Computed values

[r2SCAN+rVV10] 3-atom Mn cluster on a free-standing MoS₂ monolayer with 1/16 of the top-layer S atoms removed, without surface reaction (remark: this method missed its lab check; rests on an intact structure that is metastable against reacting with the surface; the flat form isn't level): energy of the heaped or upright form less the flat-lying form = 0.43 eV
[harmonic transition-state theory on rev-vdW-DF2] dissociation of adsorbed AlCl₃ into adsorbed AlCl₂ and Cl on the Al/Ru-terminated RuAl(110) surface (remark: this method missed its lab check on barriers; it probably has a faster way to split): log10 of the forward rate constant in s⁻¹ (200 °C) = 11.6, log10 of the forward rate constant in s⁻¹ (300 °C) = 11.8, log10 of the forward rate constant in s⁻¹ (400 °C) = 11.9, log10 of the backward rate constant in s⁻¹ (300 °C, per site at unit coverages) = 11.6, log10 of the reaction probability per collision from the gas (300 °C) = 0.0
[r2SCAN on HSE06 geometries] zinc-blende gallium arsenide (space group F-43m), V_As-Zn_Ga pair, charge +1, spin 1/2, about Cs symmetry, nucleus: As with 4 Ga at 2.45 to 2.46 Å, 6.19 Å from the atom with the most spin (remark: this charge is never the stable one): net spin on the atom (in its Voronoi cell) = 0.013 electrons
[binary-encounter-Bethe (BEB) theory on G0W0 levels//ωB97X-D3(BJ)] gaseous GaMe2Cl, name: chlorodimethylgallium (remark: not checked against measurements): electron-impact ionization rate coefficient (Maxwellian electrons, kT = 2 eV) = 2.7e-16 m³/s, electron-impact ionization rate coefficient (Maxwellian electrons, kT = 3 eV) = 2.5e-15 m³/s, electron-impact ionization rate coefficient (Maxwellian electrons, kT = 5 eV) = 1.7e-14 m³/s, electron-impact ionization rate coefficient (Maxwellian electrons, kT = 10 eV) = 9.1e-14 m³/s
[r²SCAN] wurtzite GaN (space group P63mc), Mn on Ga's site next to interstitial Be, charge +1, Cs symmetry, local vibrational mode: the 3rd highest of 7, mostly of atoms other than the defect's Be, in a phonon gap: share of the mode's kinetic energy (on an N 1.66 Å from the defect's Be, the higher in share of 2 such) = 0.26, share of the mode's kinetic energy (on an N 1.66 Å from the defect's Be, the lower in share of 2 such) = 0.23, share of the mode's kinetic energy (on an N 1.73 Å from the defect's Be) = 0.15, share of the mode's kinetic energy (on a nearby N) = 0.09, share of the mode's kinetic energy (on the defect's Be) = 0.06
[r2SCAN with a full core hole] amorphous In-Ga mixed oxide with a molar In-to-Ga ratio of 3:1, mean spectrum of 8 random O atoms, quenched sample no. 5, free of defects, convolved with a 1 eV broadening function, energies calibrated on the observed peak of ZnO (remark: such values missed their lab check; a learned potential made the glass): onset of the O K-edge absorption (where the cross-section reaches 0.25 Mb) = 531.78 eV, centroid of the O K-edge absorption (over 528 to 548 eV) = 538.35 eV, peak energy of the O K-edge absorption (1st of 2 peaks) = 533.8 eV, peak energy of the O K-edge absorption (2nd of 2 peaks) = 536.8 eV
[r2SCAN+rVV10] short-circuited W(110)/HfO₂(001)/W(110) capacitor with a polar Pca2_1 film, 8 cation planes thick, bcc W strained to fit the film, abrupt single-domain model, polarization counted from cubic fluorite, with 1/2 O added and 1/2 H added for each outermost cation at its top interface, polarized toward the top interface (remark: not checked against measurements; includes any change in the interface's reconstruction): energy change from the stoichiometric interface (relative to O2 and H2 at 0 K, uncorrected) = -4.62 eV per OH added
[HSE06] zinc-blende silicon carbide, Co_Si defect, 3C polytype, charge -1, spin 2, about D2d symmetry, nucleus: C with 4 Si at 1.88 to 1.90 Å, 4.76 Å from the atom with the most spin, mean of 4 alike: principal ¹³C hyperfine value (smallest in size) = 2.29 MHz, principal ¹³C hyperfine value (middle in size) = 2.31 MHz, principal ¹³C hyperfine value (largest in size) = 4.10 MHz, core-polarization part of the isotropic ¹³C hyperfine coupling = -0.46 MHz
[optB88-vdW//rev-vdW-DF2] HI adsorbed on the mixed aluminum/nickel-terminated (110) face of NiAl already covered with 7.5 iodine atoms per square nanometer, periodic surface cell of 0.94 square nanometres (remark: the same calculation in rev-vdW-DF2 missed its lab check on clean surfaces; an adsorbed state may be short-lived; it binds differently on the clean surface): change in adsorption energy from the clean surface (positive if weaker) = 0.04 eV
[CCSD(T)//ωB97X-D3(BJ)] the gas-phase ligand exchange TiF4 + Ga(CH3)3 → Ti(CH3)F3 + Ga(CH3)2F (remark: not checked against measurements): reaction enthalpy at 298 K = 54.9 kJ/mol
[LDA] polar orthorhombic (Pca21) ZrO2 with La on 3.12% of the cation sites, Sc on 3.12% of the cation sites and compensating vacancies on 1.56% of the O sites, stress-free, one quasi-random Zr30LaScO63 cell (remark: not checked against measurements): Hill bulk modulus = 213 GPa, Hill shear modulus = 102 GPa
[rev-vdW-DF2] reaction Mo(CH2CHCH2)Cp(CO)2* → Mo(CH2CCH2)Cp(CO)2* + H* on Mo(321) precovered with 10.8 NH per nm², periodic surface cell of 1.67 square nanometres (remark: this method missed its lab check on clean surfaces' barriers; an adsorbed state may be short-lived; it may split as it lands): activation barrier from the adsorbed reactant = 1.11 eV
[r²SCAN] amorphous In-Ga mixed oxide with a molar In-to-Ga ratio of 1:2, In atom (bonded to 5 O; 3.81 Å from the defect) at an O vacancy (charge +2; the missing O was bonded to 1 In and 2 Ga; nearest metals Ga at 2.0 Å, Ga at 2.1 Å, In at 2.2 Å, Ga at 3.3 Å and Ga at 3.5 Å) (remark: not checked against measurements; a learned potential made the glass; without the cell's charged background, about 0.2 eV higher per unit of positive charge; with the core hole its sign may differ): initial-state In 1s binding-energy shift (relative to its element's mean in the defect-free film) = -0.17 eV, initial-state In 1s binding-energy shift (relative to the same atom without the defect) = 0.01 eV
[B3LYP-D4/C-PCM] first transition state for Si–O bond cleavage in Si(OSiH₃)(OH)₂-OSiH₃ (SiO₂ cluster model) by H₃PO₄ in water, no further explicit waters, etchant at 1 mol/L, associative path; at this point: Si-O forms and H transfer: Si-O distance (bond to the leaving group) = 1.764 Å, magnitude of the imaginary frequency = 187 cm-1, Si-O distance (forming bond) = 1.851 Å, angle between the forming bond and the bond to the leaving group = 87 degrees
[r2SCAN+rVV10//rev-vdW-DF2] Al(CH₃)₂Cl* → Al(CH₃)Cl* + CH₃* step on a mixed Al/Ir-terminated IrAl(110) slab carrying 9.8 co-adsorbed F per nm², periodic surface cell of 1.02 square nanometres (remark: the same calculation in rev-vdW-DF2 missed its lab check on clean surfaces' barriers; the surface itself rearranges; the layer rearranges into a higher form than its reference, and a lower one may exist; an adsorbed state may be short-lived; it may split as it lands; the layer has a lower arrangement that the search missed; the barrier may be too high, as the path starts above the reactants' lowest state; the saddle has no imaginary mode on a rigid slab; the search may have missed a lower arrangement of the layer; may include a further rebuilding of the surface; an earlier saddle may be higher; further bonds break past the saddle): activation barrier from the adsorbed reactant = 0.51 eV
[PBEsol] intergranular silicon diffusion along the Σ3(111)[1-10] symmetrical tilt boundary in fcc copper (remark: the same calculation in r2SCAN missed its lab check): migration barrier of the pair of substitutional Si and a vacancy on Cu sites (along [1-10]) = 0.74 eV, migration barrier of the pair of substitutional Si and a vacancy on Cu sites (along [11-2]) = 0.74 eV
[TASK] C_O-F complex near the a-SiO₂/a-InGaZnO₄ interface, within non-crystalline InGaZnO₄, 5.4 Å from interface no. 1 (remark: one site in one model; the glass itself may hold the carrier; includes a wider rearrangement of the stack; an unsure charge correction; the same calculation in HSE06 missed its lab check): transition level above valence band of amorphous InGaZnO4 (+5/+3) = 1.90 eV
[ωB97X-D3(BJ)] transition structure for formation of Pt(C₂H₅)Cl(CO)₂ and Al(C₂H₅)₂Cl via gas-phase ligand exchange of PtCl₂(CO)₂ with Al(C₂H₅)₃, S = 0 pathway: Pt-Cl distance (breaking bond) = 2.45 Å, Pt-Cl Mayer bond order (breaking bond) = 0.49, Al-C distance (breaking bond) = 2.09 Å, Al-C Mayer bond order (breaking bond) = 0.79, Pt-C distance (forming bond) = 2.55 Å, Pt-C Mayer bond order (forming bond) = 0.17
[HSE06] rock-salt magnesium oxide, Pt_Mg defect, charge +1, spin 1/2, about D4h symmetry, nucleus: O with 5 Mg at 2.02 to 2.11 Å and 1 Pt at 2.26 Å, 2.26 Å from the atom with the most spin, mean of 2 alike: principal ¹⁷O hyperfine value (smallest in size) = -72.4 MHz, principal ¹⁷O hyperfine value (middle in size) = -72.4 MHz, principal ¹⁷O hyperfine value (largest in size) = -153 MHz, core-polarization part of the isotropic ¹⁷O hyperfine coupling = 21.7 MHz
[ωB97X-D3(BJ)] intermediate of the gas-phase ligand exchange Pt(CH3)2(cod) + SiH2I2 → Pt(CH3)(cod)I + SiH2ICH3, singlet, whose only reacting bonds are the old Pt-C and the new Pt-I; cod: 1,5-cyclooctadiene: Si-C distance (bond that the reaction forms) = 3.06 Å, Si-C Mayer bond order (bond that the reaction forms) = 0.04
[LAK on r2SCAN geometries] non-crystalline In–Ga–Zn oxide with [In]:[Ga]:[Zn] = 3:1:1, In atom (bonded to 5 O; 3.42 Å from the defect) at an O vacancy with one H 2.1 Å away (charge -1; as H on metal; the missing O was bonded to 1 In and 3 Zn; the metals nearest to the vacant site are Zn at 1.6 Å, Zn at 1.9 Å, In at 2.0 Å, Zn at 2.7 Å and Zn at 3.3 Å) (remark: such values missed their lab check, which had only other elements; a learned potential made the glass; it may ionize in a larger cell; metals trap two of the electrons, and in HSE06 such forms are almost never as stable as charge +1; the sign means little, as η is near 1): quadrupole coupling C_Q of ¹¹⁵In = 274 MHz
[r2SCAN ΔSCF on r2SCAN+rVV10 geometries] α-cristobalite SiO₂(101) surface with 4.9 single silanol groups per nm², Cl atom (bonded to Mo) of intact adsorbed MoCl5, coverage 0.61 × 10¹⁴ cm⁻² (remark: not checked against measurements): core-level Cl 2p3/2 binding-energy shift (relative to Cl bonded to H in gaseous HCl) = -2.18 eV, initial-state part of the Cl 2p3/2 shift (relative to Cl bonded to H in gaseous HCl) = 0.77 eV, final-state (screening) part of the Cl 2p3/2 shift (relative to Cl bonded to H in gaseous HCl) = -2.95 eV
[r²SCAN] tungsten disilicide (WSi₂) (space group I4/mmm), Y_W defect, element-rich limits at μi = μi(pure element) or where a vacancy formation energy reaches zero, other compounds neglected (remark: not checked against measurements; may not be converged with the cell's size): solution energy (W-rich, Y from bulk Y) = 3.08 eV, solution energy (Si-rich, Y from bulk Y) = 2.15 eV
[HSE06 on r2SCAN geometries] amorphous InGaZnO4 of low density (5.24 g/cm³), metal with a share of the trapped electrons at an O vacancy (charge 0) (remark: such values missed their lab check; a learned potential made the glass; some sites aren't minima in HSE06; some sites include a lasting rearrangement of the glass): size of the quadrupole coupling C_Q of ⁷¹Ga (mean over 26 sites where that is Ga) = 21.3 MHz, size of the quadrupole coupling C_Q of ⁷¹Ga (lowest of 26 sites where that is Ga) = 9.9 MHz, size of the quadrupole coupling C_Q of ⁷¹Ga (highest of 26 sites where that is Ga) = 37.9 MHz, scatter (1σ) of the size of the quadrupole coupling C_Q of ⁷¹Ga (over 26 sites where that is Ga) = 7.6 MHz
[HSE06 on r2SCAN+rVV10 geometries] free-standing (100) slab of antipolar orthorhombic (Pbca) HfO₂ with 6 cation layers, HCl adsorbed on both surfaces at 1 per 26 Å² each, indexed to lattice parameters 10.0, 5.2 and 5.0 Å (remark: not checked against measurements; the bare film is only metastable): energy change from the bare film (per HCl taken up, negative if favorable) = -1.917 eV
[optB88-vdW//rev-vdW-DF2] reaction Al(N(CH3)2)I* → Al(N(CH3)2)* + I* on Al/Cu-terminated θ-CuAl2(101) (remark: the same calculation in rev-vdW-DF2 missed its lab check; the surface itself rearranges): activation barrier from the adsorbed reactant = 0.37 eV
[a mean-field microkinetic model on rev-vdW-DF2 (worse than guessing on published processes)] thermal ALD of MoSi2 on Si-terminated tetragonal MoSi2(112) from MoBr4, then Si2Cl6, then H2, doses: 10 Pa for 2 s then 100 Pa for 10 s then 100 Pa for 10 s, with 5 s purges (remark: this model missed its lab check; growth from the precursor alone may be false; self-limited growth, off the film's composition): net Si growth per cycle (400 °C) = 0.012 atoms/nm²
[LDA] polar Pca2₁ phase of HfO₂ with 3.12 cat.% Sr and compensating vacancies on 1.56% of O sites, (001) thin film, +2% epitaxial strain, one Hf₃₁SrO₆₃ SQS supercell, lowest unconstrained path found for ferroelectric switching of 32 f.u. (remark: not checked against measurements; the path passes a structure below both polar states; its saddle is one of uniform reversal): switching barrier = 25.4 meV per formula unit
[r2SCAN+rVV10] GaEt3 adsorbed on fluorinated rutile SnO2(110), with 4.7 terminal F and 4.7 bridging F per nm², coverage 0.78 per nm², intact (remark: the gap nearly closes, so it's sensitive to the cell and method; at best metastable, as a reacted form is lower in r2SCAN+rVV10): shortest bond from adsorbate Ga to surface F = 2.00 Å, largest change in Ga-C bond length on adsorption = 0.341 Å, largest change in C-C bond length on adsorption = -0.048 Å
[PBEsol] anatase TiO₂ co-doped with 2 In and 1 Mo on Ti sites per 16 formula units, stress-free C2 structure, lowest-energy arrangement identified, parent anatase axes, a ≤ b (remark: not checked against measurements; functionals disagree on whether it's polar; the cell is polar, so this may be a frozen ferroelectric's response; includes local shifts around the defects): ionic polarization from formal charges = 1.9 μC/cm²
[r²SCAN] rhombohedral LaAlO3 (space group R-3c), Hf on Al's site, charge +1, atom: Al with 6 O at 1.90 to 1.91 Å, 5.4 Å from the defect: Bader charge of Al (ground state) = 2.52 e, change in the Bader charge of Al (from the perfect crystal) = 0.00 e
[binary-encounter-Bethe (BEB) theory on G0W0 levels//ωB97X-D3(BJ)] gaseous CS2, name: carbon disulfide (remark: not checked against measurements): total electron-impact ionization cross section at 12 eV = 0.638 Å², total electron-impact ionization cross section at 15 eV = 1.82 Å², total electron-impact ionization cross section at 20 eV = 4.05 Å², total electron-impact ionization cross section at 30 eV = 6.85 Å², total electron-impact ionization cross section at 50 eV = 8.81 Å², total electron-impact ionization cross section at 70 eV = 8.98 Å²